orthorhombic Ga5As2PS3 (Pmm2) | r2SCAN meta-GGA | low-frequency dielectric constant: 10.8
orthorhombic InGa2BO6 (Pnma) | r2SCAN meta-GGA | ρ: 6.02 g/cm3 | E_hull (compound itself excluded from the hull): 58 meV atom⁻¹ | cohesive energy (E_coh): 5.26 eV atom⁻¹